Calculated properties

crystal & space group & case & method & result & experiment \\
\hline
ordered Mg₀.₆Zn₀.₄Se & I-4m2, #119 & uniaxial [110] strain of +1% & optB88-vdW & computed minimum direct energy gap 1.992 eV & - \\
ordered KI₀.₂₅Cl₀.₂₅Br₀.₅ & I-4, #82 & - & PET-OMat-S (machine-learned potential) & heat of formation -1.77 eV/atom & - \\
Co₂HfSi₂ & I4/mmm, #139 & - & r2SCAN meta-GGA & unit-cell edge length a 3.698 Å; unit-cell parameter c 9.554 Å; mass density 8.960 g/cc; mean nearest-neighbour distance 2.347 Å; shortest Co nearest-neighbour distance 2.218 Å; largest Co–ligand distance in the first coordination shell 2.218 Å & - \\
monoclinic indium(II) selenide & C2/m, #12 & [010]–[100] shear strain: +2.25% & HSE06+D3(BJ) & computed minimum direct energy gap 1.716 eV; strain energy E_s 0.999 meV per atom; shear stress 0.612 GPa & unstrained InSe (rhombohedral, R3m): smallest direct gap 1.35 eV \\
Sn & P-62m & - & DFT-LDA & electronic DOS in a window of about ±0.2 eV centered on the Fermi energy 0.588 states/eV per atom & - \\
ordered Ba₁.₅Sr₀.₅N₂Cl & P1, #1 & - & HSE06 hybrid DFT & heat of formation -1.21 eV/atom & - \\
CsAsO3 & Pmmn & - & GGA-PBEsol & effective mass of electrons 0.51 m₀ & - \\
Mg₃Zr₂ & R-3m, #166 & - & PET-MAD-S 1.6 (machine-learned potential) & lowest zone-center optical phonon frequency (negative if imaginary) 55.83 1/cm & - \\